Computed values

ωB97X-D3(BJ) gives gaseous Si(OH)2 (name: dihydroxosilicon) a shortest Si-O distance (center to ligand) of 1.646 Å, a longest Si-O distance (center to ligand) of 1.666 Å and a O-Si-O angle of 99 degrees.

ωB97X-D3(BJ) gives gaseous Si(OMe)2(OtBu)⁻ (singlet, anion of: (tert-butoxo)dimethoxosilicon) a shortest Si-O distance (center to ligand) of 1.721 Å, a longest Si-O distance (center to ligand) of 1.760 Å, a smallest O-Si-O angle of 94 degrees and a largest O-Si-O angle of 100 degrees.

ωB97X-D3(BJ) predicts that gaseous SiOCl(OH)⁺ (doublet, cation of: chloro(hydroxo)oxosilicon) has a shortest Si-O distance (center to ligand) of 1.558 Å, a longest Si-O distance (center to ligand) of 1.621 Å, a Si-Cl distance of 1.931 Å, a smallest Cl-Si-O angle of 117 degrees, a largest Cl-Si-O angle of 122 degrees and a O-Si-O angle of 121 degrees.

ωB97X-D3(BJ) gives gaseous Si(OMe)3(OAc)⁺ (doublet, cation of: (acetato)trimethoxysilane) a shortest Si-O distance (center to ligand) of 1.583 Å, a longest Si-O distance (center to ligand) of 2.822 Å, a smallest O-Si-O angle of 48 degrees and a largest O-Si-O angle of 140 degrees.

ωB97X-D3(BJ) predicts that gaseous Si(OH)2(OMe)2 (name: dihydroxydimethoxysilane) has a shortest Si-O distance (center to ligand) of 1.627 Å, a longest Si-O distance (center to ligand) of 1.637 Å, a smallest O-Si-O angle of 107 degrees and a largest O-Si-O angle of 115 degrees.

ωB97X-D3(BJ) gives gaseous Si(OH)(OtBu)2⁺ (singlet, cation of: bis(tert-butoxo)(hydroxo)silicon) a shortest Si-O distance (center to ligand) of 1.555 Å, a longest Si-O distance (center to ligand) of 1.585 Å, a smallest O-Si-O angle of 118 degrees and a largest O-Si-O angle of 123 degrees.

ωB97X-D3(BJ) gives gaseous Si(OH)3(OEt)⁺ (doublet, cation of: ethoxytrihydroxysilane) a shortest Si-O distance (center to ligand) of 1.594 Å, a longest Si-O distance (center to ligand) of 1.772 Å, a smallest O-Si-O angle of 100 degrees and a largest O-Si-O angle of 120 degrees.

ωB97X-D3(BJ) gives gaseous Si(OMe)3(O2CH) (name: (formato)trimethoxysilane) a shortest Si-O distance (center to ligand) of 1.611 Å, a longest Si-O distance (center to ligand) of 2.943 Å, a smallest O-Si-O angle of 50 degrees and a largest O-Si-O angle of 150 degrees.